Simulation summary

Zr₃TiO₈ in I4̄2m, #121, (001) plane strained biaxially by +1.6%, remaining dimensions unchanged by mBJ (remark: doubtful) => directionally averaged hole effective mass (harmonic mean) 2.056 m_e